At the HSE06 ΔSCF on r2SCAN+rVV10 geometries level, a surface Ga atom (bonded to 3 O, and to O of the adsorbate; 0.1 Å below the adsorbate-free surface's top heavy atom) beside intact adsorbed iPrOH on adsorbate-free β-Ga₂O₃(010) (θ = 0.73 nm⁻²) (remark: its lab check passed, but had no case like this; the surface is metastable, as it has a lower form) shows a Ga 2p3/2 core-level shift with respect to the substrate line of -0.19 eV.